Within transition-state theory on optB88-vdW//r2SCAN+rVV10, the reaction C2H5S* → C2H5* + S* at a full inhibitor layer of diethyl disulfide (bound by Et2S2 → 2 C2H5S*; 2.5 per nm²) on Ru(0001) (clean surface) (1.57 nm² cell) (remark: r2SCAN+rVV10 missed its lab check on layers' densities and losses; with estimated vibrations) is found to have a Arrhenius activation energy of the forward reaction (250 °C) of 0.49 eV, a log10 of the rate constant of the forward reaction in s⁻¹ (250 °C) of 8.5 and a log10 of the forward rate per site in s⁻¹, ignoring the reverse reaction (250 °C) of 8.5. Within transition-state theory on r2SCAN+rVV10, the reaction C2H3O2* → CH3* + CO2 at a full inhibitor layer of acetic acid (bound by AcOH → C2H3O2* + ½ H2; 5.2 per nm²) on clean distorted cubic-phase TaN(100) (1.54 nm² cell) (remark: this method missed its lab check on layers' densities and losses; a higher saddle may lie on the way; the ideal slab's distortion is peculiar to this cell; with estimated vibrations) is found to have a Arrhenius activation energy of the forward reaction (250 °C) of 2.73 eV, a log10 of the prefactor of the forward reaction in s⁻¹ (250 °C) of 13.5, a log10 of the rate constant of the forward reaction in s⁻¹ (250 °C) of -12.8 and a log10 of the reverse rate constant in s⁻¹ (250 °C) of 6.8. The reaction C4H7O* → C3H7* + CO* at a full inhibitor layer of butanal (bound by butanal → C4H7O* + ½ H2; 6.1 per nm²) on bare Co(0001) (1.47 nm² cell) was studied in transition-state theory on rev-vdW-DF2//r2SCAN+rVV10 (remark: r2SCAN+rVV10 missed its lab check on layers' densities and losses; with estimated vibrations), where its Arrhenius activation energy of the forward reaction (250 °C) equals 1.09 eV, its log10 of the rate constant of the forward reaction in s⁻¹ (250 °C) equals 3.0 and its log10 of the forward rate per site in s⁻¹, ignoring the reverse reaction (250 °C) equals 3.0. Within transition-state theory on optB88-vdW//r2SCAN+rVV10, the reaction C8H11O3Si* + H* → C8H12O3Si at a full inhibitor layer of trimethoxy(phenyl)silane (bound by SiPh(OMe)3 + H* → SiC8H11O2* + CH4O; 2.5 per nm²) on non-crystalline HfO2 with 6.7 surface OH groups per square nanometer (1.19 nm² cell) (remark: r2SCAN+rVV10 missed its lab check on layers' densities and losses; an unconfirmed saddle; one patch of a glass that a learned potential made; with estimated vibrations) is found to have a Arrhenius activation energy of the forward reaction (250 °C) of 1.11 eV, a log10 of the rate constant of the forward reaction in s⁻¹ (250 °C) of 2.3 and a log10 of the reverse rate constant in s⁻¹ (250 °C) of 8.2.